Computed values

With HSE06 ΔSCF on r2SCAN geometries, we obtain for an O atom (neighbours Ga at 1.87 Å (which has 4 O), Ga at 2.02 Å (3 O), In at 2.10 Å (5 O), In at 2.34 Å (6 O); 2.65 Å from the defect) at an O vacancy holding two H (charge 0; as two H on metals; the missing O was bonded to 2 Ga; nearest metals Ga at 1.7 Å, Ga at 1.9 Å, Ga at 2.6 Å, In at 3.4 Å and In at 3.5 Å) in amorphous In-Ga-O with In:Ga = 1:2 (remark: not checked against measurements; a learned potential made the glass; includes a lasting rearrangement of the glass) an O 1s core-level binding energy shift relative to the O average in the defect-free film of 0.60 eV.
With LAK ΔSCF on r2SCAN geometries, we obtain for an O atom (neighbours Ga at 1.81 Å (which has 4 O), Zn at 1.94 Å (4 O), In at 2.01 Å (5 O)) in amorphous In-Ga-Zn oxide (In:Ga:Zn = 1:4:1) (defect-free, quenched sample 3) (remark: not checked against measurements; a learned potential made the glass) an O 1s core-level binding energy shift relative to the O average in the defect-free film of -0.50 eV.
Calculations on an O atom (bonded to 1 Ga at 1.83 Å and 2 Zn at 1.91 to 1.97 Å; 4.8 Å from the defect's centre; 1.4 Å into the amorphous InGaZnO4 from the interface) at an O vacancy (charge 0; 2.4 Å into the amorphous InGaZnO4 from the interface) in a stack of a-HfO2 on a-InGaZnO4 with r2SCAN ΔSCF on HSE06 geometries (remark: atoms' shifts narrowly missed their lab check; one small model of the interface; includes a wider rearrangement of the stack; atoms move off their sites; not converged with the cell's size) yield an O 1s CLS vs. the same atom with the defect absent of -0.16 eV.
Calculations on an O atom (bonded to 3 Zn at 1.96 to 2.07 Å and 1 In at 2.15 Å; 2.7 Å from the defect's centre; 2.8 Å into the amorphous InGaZn4O7 from the interface) at an O vacancy (charge 0; 2.2 Å into the amorphous InGaZn4O7 from the interface) in a stack of a-Al2O3 on a-InGaZn4O7 with r2SCAN ΔSCF on HSE06 geometries (remark: atoms' shifts narrowly missed their lab check; one small model of the interface) yield an O 1s binding energy shift relative to the average inside the defect-free amorphous InGaZn4O7 of -0.47 eV.
Calculations on an O atom (bonded to N, and to Zr of the surface) of intact adsorbed N2O on monoclinic ZrO2(-111) hydroxylated to 4.5 bridged OH groups/nm² (θ = 0.75 nm⁻²) with r2SCAN ΔSCF on r2SCAN+rVV10 geometries (remark: not checked against measurements; less sure, as electrons probably drifted into a level that the hole pulls down) yield an E_B(O 1s) − E_B(O 1s, O bonded to N in N2O gas) of -1.28 eV and a final-state contribution to the O 1s core-level shift relative to O bonded to N in gas-phase N2O of -1.75 eV.
With PBEsol ΔSCF on r2SCAN+rVV10 geometries, we obtain for an O atom (in C5HF6O2; bonded to C, and to Si of the surface; one of 2 alike) of reacted hexafluoroacetylacetone (enol) (split into C5HF6O2 (on N and Si) and H (on N)) on clean (0001) surface of β-Si3N4 (θ = 0.67 nm⁻²) (remark: not checked against measurements; the surface is metastable, as it has a lower form; other products may be lower) an O 1s binding energy shift with respect to O bonded to C in Hhfac vapor of -1.22 eV.
With r2SCAN ΔSCF on HSE06 geometries, we obtain for an O atom (bonded to 2 Si at 1.61 to 1.66 Å with an angle of 145°; 3.4 Å from the defect's centre; 0.5 Å into the amorphous SiO2 from the interface) at a Si dangling bond (backed by two Si and one Ge) (charge 0; spin moment 1 μB; 1.0 Å into the Si0.75Ge0.25 from the interface) in a stack of nitrided SiO2/Si0.75Ge0.25(110) (strained to Si) (remark: atoms' shifts narrowly missed their lab check; one small model of the interface; the mean of any spin-split line) an O 1s binding energy shift relative to the average inside the defect-free amorphous SiO2 of -0.70 eV.
Calculations on an O atom (bonded to 1 H at 0.99 Å and 2 Ge at 1.88 to 1.90 Å; bonded to the added H; 4.8 Å into the amorphous GeO2 from the interface) at interstitial H (charge +1; 3.8 Å into the amorphous GeO2 from the interface) in a stack of GeO2-on-germanium system with (001) substrate orientation with HSE06 ΔSCF (remark: atoms' shifts narrowly missed their lab check; one small model of the interface) yield an O 1s CLS vs. the same atom with the defect absent of 2.90 eV.
With r2SCAN ΔSCF, we obtain for an O atom (neighbours Ga at 1.87 Å (which has 4 O), Ga at 1.94 Å (6 O), Ga at 1.94 Å (3 O); 2.71 Å from the defect) at interstitial H (charge -1; as H on metal; nearest metals Ga at 1.5 Å, Ga at 2.6 Å, Ga at 3.4 Å, Ga at 3.4 Å and Ga at 3.5 Å) in amorphous-phase Ga2O3 (remark: not checked against measurements; a learned potential made the glass; usually not the lowest form at this charge; without the cell's charged background, about 0.2 eV higher per unit of positive charge) an O 1s core-level binding energy shift relative to the O average in the defect-free film of -0.12 eV.
With PBEsol ΔSCF on HSE06 geometries, we obtain for an O atom (bonded to 1 Si at 1.66 Å and 1 P at 1.66 Å with an angle of 151°; bonded to the added P; 0.1 Å into the Si0.5Ge0.5 from the Si0.5Ge0.5/SiO2 interface at the channel's upper face) at a Si dangling bond (backed by one Ge, one O and one Si) with P in place of the Si (charge 0; 0.5 Å into the Si0.5Ge0.5 from the Si0.5Ge0.5/SiO2 interface at the channel's upper face) in a stack of HfO2/SiO2/strained-Si0.5Ge0.5(001) stack (Si in-plane lattice parameter) (remark: atoms' shifts narrowly missed their lab check; one small model of the interface; the alloy is an ordered stand-in; includes this model's interface dipole) an E_B(O 1s) − mean E_B(O 1s, interior of defect-free a-SiO2 on the upper channel face) of -0.90 eV, an initial-state (ground-state) contribution to the O 1s CLS vs. the mean line in defect-free amorphous SiO2 on the upper face of the channel of 0.43 eV and a final-state part of the O 1s CLS referenced to the defect-free amorphous SiO2 mean line on the channel's upper face of -1.33 eV.
Calculations on an O atom (bonded to 3 Al at 1.81 to 1.95 Å; 2.6 Å from the defect's centre; 3.1 Å into the amorphous Al2O3 from the interface at the Ga face (0001) of GaN) at an O vacancy (charge 0; 1.1 Å into the amorphous Al2O3 from the interface at the Ga face (0001) of GaN) in a stack of Al2O3 layer on the (0001) surface of GaN with PBEsol ΔSCF on HSE06 geometries (remark: atoms' shifts narrowly missed their lab check; one small model of the interface; the glass has partly ordered) yield an O 1s CLS vs. the same atom with the defect absent of 0.09 eV, an initial-state component of the O 1s CLS vs. the same atom in the defect-free cell of 0.26 eV and a ΔE_B^final(O 1s), screening term only, vs. the same atom without the defect of -0.17 eV.
Calculations on an O atom (neighbours Ga at 1.89 Å (which has 4 O), Zn at 2.01 Å (4 O), Zn at 2.15 Å (3 O), In at 2.21 Å (6 O); 2.66 Å from the defect) at interstitial H (charge -1; as H on metal; nearest metals Zn at 1.6 Å, Zn at 1.7 Å, In at 3.1 Å, In at 3.4 Å and Zn at 3.4 Å) in amorphous multicomponent oxide with In, Ga and Zn cations in a mole ratio of 5:1:6 with r2SCAN ΔSCF (remark: not checked against measurements; a learned potential made the glass; usually not the lowest form at this charge; includes a lasting rearrangement of the glass; without the cell's charged background, about 0.2 eV higher per unit of positive charge) yield an O 1s core-level binding energy shift relative to the O average in the defect-free film of 0.57 eV.
Calculations on the H_{i}–O_{P} complex in 3C-GaP (charge +2, atom: O with 1 H at 0.98 Å and 2 Ga at 2.06 Å, part of the defect) with r2SCAN ΔSCF (remark: such values missed their lab check; one k-point can split like atoms by about 0.3 eV) yield an O 1s binding energy minus that of oxygen substituting for phosphorus in charge state +1 of 1.68 eV, an initial-state term of ΔE_B(O 1s) (reference: O on the P site, defect charge +1) of 0.80 eV and a final-state screening term in ΔE_B(O 1s) relative to O_P(q = +1) of 0.88 eV.
Calculations on an O atom (bonded to 5 Hf at 2.13 to 2.79 Å; 2.3 Å from the defect's centre; 6.1 Å into the amorphous HfO2 from the other interface) at an O vacancy (charge +2; 6.1 Å into the amorphous HfO2 from the interface) in a stack of monolayer MoS2 capped with amorphous HfO2 with r2SCAN ΔSCF on HSE06+D3(BJ) geometries (remark: atoms' shifts narrowly missed their lab check; one small model of the interface; includes a wider rearrangement of the stack) yield an O 1s CLS vs. the same atom with the defect absent of 0.45 eV.
With HSE06 ΔSCF on r2SCAN geometries, we obtain for an O atom (neighbours Zn at 1.86 Å (which has 4 O), Zn at 2.01 Å (5 O), In at 2.12 Å (5 O), In at 2.27 Å (5 O); 2.72 Å from the defect) at an O vacancy (charge 0; the missing O was bonded to 2 In and 2 Zn; nearest metals In at 1.6 Å, Zn at 1.9 Å, In at 2.2 Å, Zn at 2.7 Å and In at 3.8 Å) in amorphous In-Zn oxide (In:Zn = 5:1) (remark: not checked against measurements; a learned potential made the glass; it may ionize in a larger cell) an O 1s core-level binding energy shift relative to the O average in the defect-free film of 0.36 eV.
Calculations on an O atom (neighbours Zn at 1.85 Å (which has 3 O), Ga at 1.96 Å (5 O), Zn at 1.98 Å (4 O), Zn at 2.10 Å (4 O); 3.27 Å from the defect) at an O vacancy (charge 0; the missing O was bonded to 4 Zn; nearest metals Zn at 1.6 Å, Zn at 1.8 Å, Zn at 1.9 Å, Zn at 2.6 Å and Ga at 3.5 Å) in amorphous multicomponent oxide with In, Ga and Zn cations in a mole ratio of 1:3:6 with LAK ΔSCF on r2SCAN geometries (remark: not checked against measurements; a learned potential made the glass) yield an O 1s core-level binding energy shift relative to the O average in the defect-free film of -0.37 eV.
With PBEsol ΔSCF on r2SCAN+rVV10 geometries, we obtain for an O atom (in C7H12HfNO; bonded to H and Hf, and to Hf of the surface) of the adsorbed product of the step O-Hf(C5H5)(NMe2)2* + H2O → O-Hf(C5H5)(NMe2)(OH)* + HNMe2 (earlier: HfCp(NMe2)3 binds at O-H and loses NMe2 as HNMe2) on monoclinic HfO2(001) hydroxylated to 7.6 bridged OH groups/nm² (θ = 0.95 nm⁻²) (remark: not checked against measurements; the product may have lower forms) a shift in O 1s core ionisation energy relative to oxygen attached to 2 H in H2O gas of -3.08 eV.
With HSE06 ΔSCF on r2SCAN geometries, we obtain for an O atom (neighbours In at 2.09 Å (which has 6 O), In at 2.16 Å (5 O), In at 2.19 Å (5 O), In at 2.26 Å (6 O)) in amorphous In2O3 (defect-free, quenched sample 7) (remark: not checked against measurements; a learned potential made the glass) an O 1s core-level binding energy shift relative to the O average in the defect-free film of 0.27 eV.
With LAK ΔSCF on r2SCAN geometries, we obtain for an O atom (neighbours Ga at 1.83 Å (which has 4 O), Ga at 1.88 Å (4 O), Zn at 2.03 Å (4 O)) in amorphous multicomponent oxide with In, Ga and Zn cations in a mole ratio of 1:3:2 (pristine structure from quench run 6) (remark: not checked against measurements; a learned potential made the glass) an O 1s core-level binding energy shift relative to the O average in the defect-free film of 0.17 eV.
Calculations on an O atom (neighbours In at 2.11 Å (which has 6 O), In at 2.16 Å (6 O), Zn at 2.27 Å (5 O), In at 2.32 Å (6 O)) in amorphous multicomponent oxide with In, Ga and Zn cations in a mole ratio of 3:2:1 (pristine structure from quench run 3) with r2SCAN ΔSCF (remark: not checked against measurements; a learned potential made the glass) yield an O 1s core-level binding energy shift relative to the O average in the defect-free film of -0.50 eV.
Calculations on an O atom (in C2F3O2; bonded to C; accepting an H bond from O) of the adsorbed product of the step OH* + CF3COOH → O2CCF3* + H2O on hydroxylated rutile SnO2(110), with 4.7 terminal OH and 4.7 bridging OH per nm² (coverage 0.78 per nm²) with PBEsol ΔSCF on r2SCAN+rVV10 geometries (remark: not checked against measurements; the product may have lower forms) yield an E_B(O 1s) − E_B(O 1s, O bonded to C in CF3COOH gas) of -2.17 eV.
Calculations on an O atom (in CH5O3Si; bonded to O and Si) of the adsorbed product of the step O-SiH2Me* + O3 → O-SiHMe(OOOH)* (earlier: SiH3Me binds at O-H and loses H as H2) on SiO2(101) (α-cristobalite, single SiOH: 4.9 nm⁻²) (θ = 0.61 nm⁻²) with PBEsol ΔSCF on r2SCAN+rVV10 geometries (remark: not checked against measurements; the product may have lower forms) yield a BE(O 1s) − BE(O 1s, O bonded to O in O3 gas) of -3.19 eV.
Calculations on an O atom (bonded to 2 Hf at 2.10 to 2.25 Å and 2 W at 2.14 to 2.28 Å; 2.9 Å from the defect's centre; 1.7 Å into the amorphous HfO2 from the electrode's outer plane) at interstitial H (1.2 Å outside the electrode's outer plane) in a stack of amorphous HfO2 between W(110) electrodes with 6.2 more O per nm² with LAK ΔSCF on r2SCAN geometries (remark: atoms' shifts narrowly missed their lab check; one small model of the interface; the stack has a lower, rebuilt form; the shift's zero is unsure by a few tenths of an eV) yield an O 1s core-level shift relative to the mean binding energy 3 to 5.5 Å from the metal in defect-free amorphous HfO2 of -0.26 eV.
With r2SCAN ΔSCF, we obtain for an O atom (neighbours Zn at 1.92 Å (which has 4 O), Zn at 2.01 Å (4 O), Zn at 2.07 Å (4 O), Zn at 2.12 Å (5 O)) in amorphous In-Zn oxide (In:Zn = 1:5) (defect-free, quenched sample 6) (remark: not checked against measurements; a learned potential made the glass) an O 1s core-level binding energy shift relative to the O average in the defect-free film of -0.07 eV.
With PBEsol ΔSCF on HSE06 geometries, we obtain for an O atom (bonded to 2 Si at 1.68 to 1.75 Å and 1 Hf at 2.20 Å; 4.4 Å from the defect's centre; 1.9 Å into the amorphous SiO2 from the SiO2/HfO2 interface nearest the channel's upper face) at an O vacancy (charge +2; 0.6 Å into the amorphous SiO2 from the SiO2/HfO2 interface nearest the channel's upper face) in a stack of HfO2 on Si(110) with an interfacial SiO2 layer (remark: atoms' shifts narrowly missed their lab check; one small model of the interface; includes a wider rearrangement of the stack; a final state kept from drawing electrons into an empty level) an O 1s CLS vs. the same atom with the defect absent of 2.58 eV, an initial-state component of the O 1s CLS vs. the same atom in the defect-free cell of 2.34 eV and a ΔE_B^final(O 1s), screening term only, vs. the same atom without the defect of 0.24 eV.
With HSE06 ΔSCF, we obtain for an added O atom (bonded to 1 Al at 1.77 Å and 2 Ga at 1.97 to 2.01 Å; 0.8 Å into the amorphous InGa3Zn2O8 from the interface) at interstitial O (charge -2; 0.8 Å into the amorphous InGa3Zn2O8 from the interface) in a stack of a-Al2O3 on a-InGa3Zn2O8 (remark: atoms' shifts narrowly missed their lab check; one small model of the interface; includes a wider rearrangement of the stack; atoms move off their sites) an O 1s binding energy shift relative to the average inside the defect-free amorphous InGa3Zn2O8 of -0.75 eV.
With PBEsol ΔSCF on r2SCAN+rVV10 geometries, we obtain for an O atom (in ClMoO2; bonded to Mo, and to In of the surface; one of 2 alike) of the adsorbed product of the step MoO2Cl2 → MoO2Cl* + Cl* on bare InAs(110) surface (θ = 0.64 nm⁻²) (remark: not checked against measurements; the product may have lower forms; less sure, as electrons probably drifted into a level that the hole pulls down) an E_B(O 1s) − E_B(O 1s, O bonded to Mo in MoO2Cl2 gas) of -2.71 eV.
Calculations on an O atom (bonded to 1 Zn at 1.95 Å and 3 In at 2.17 to 2.24 Å; 2.7 Å from the defect's centre; 5.6 Å into the amorphous In3GaZn2O8 from the interface) at an O vacancy with added N (charge -1; 6.8 Å into the amorphous In3GaZn2O8 from the interface) in a stack of a-Al2O3 on a-In3GaZn2O8 with HSE06 ΔSCF (remark: atoms' shifts narrowly missed their lab check; one small model of the interface; includes a wider rearrangement of the stack) yield an O 1s binding energy shift relative to the average inside the defect-free amorphous In3GaZn2O8 of -0.71 eV.
With r2SCAN ΔSCF on HSE06 geometries, we obtain for an O atom (bonded to 2 Si at 1.63 to 1.65 Å with an angle of 168°; 2.9 Å from the defect's centre; 1.3 Å into the amorphous SiO2 from the interface) at a regular Si-Si bond with added N (charge 0; spin moment 1 μB; 1.2 Å into the Si from the interface) in a stack of nitrided SiO2 on (001) silicon (remark: atoms' shifts narrowly missed their lab check; one small model of the interface; the mean of any spin-split line) an O 1s CLS vs. the same atom with the defect absent of -0.23 eV.
With HSE06 ΔSCF, we obtain for an O atom (bonded to 3 Si at 1.78 to 1.90 Å; 2.3 Å from the defect's centre; 1.8 Å into the amorphous SiO2 from the Si0.75Ge0.25/SiO2 interface at the channel's upper face) at a Si dangling bond (backed by one Ge, one O and one Si) with added O (charge +1; 0.2 Å into the Si0.75Ge0.25 from the Si0.75Ge0.25/SiO2 interface at the channel's upper face) in a stack of HfO2/SiO2/strained-Si0.75Ge0.25(001) stack (Si in-plane lattice parameter) (remark: atoms' shifts narrowly missed their lab check; one small model of the interface; the alloy is an ordered stand-in; the defect has rebonded away from its first site) an E_B(O 1s) − mean E_B(O 1s, interior of defect-free a-SiO2 on the upper channel face) of 1.72 eV.
With LAK ΔSCF on r2SCAN geometries, we obtain for an O atom (neighbours Ga at 1.87 Å (which has 4 O), In at 2.04 Å (5 O), In at 2.04 Å (4 O); 2.4 Å from the defect) at an O vacancy holding one H (charge +1; as H on metal; the missing O was bonded to 4 In; nearest metals In at 2.1 Å, In at 2.3 Å, In at 2.3 Å, In at 2.5 Å and In at 3.1 Å) in amorphous multicomponent oxide with In, Ga and Zn cations in a mole ratio of 3:1:1 (remark: not checked against measurements; a learned potential made the glass; without the cell's charged background, about 0.2 eV higher per unit of positive charge) an O 1s core-level binding energy shift relative to the O average in the defect-free film of 0.38 eV.
With r2SCAN ΔSCF, we obtain for an O atom (of a hydroxyl; neighbours Ga at 1.86 Å (which has 4 O), Zn at 2.00 Å (4 O); H at 0.975 Å; 0.97 Å from the defect) at interstitial H (charge +1; as a hydroxyl; nearest metals Ga at 2.4 Å, Zn at 2.4 Å, Ga at 2.9 Å, Zn at 3.0 Å and In at 3.3 Å) in amorphous multicomponent oxide with In, Ga and Zn cations in a mole ratio of 2:1:2 (remark: a learned potential made the glass; without the cell's charged background, about 0.2 eV higher per unit of positive charge) an O 1s core-level binding energy shift relative to the O average in the defect-free film of 2.16 eV.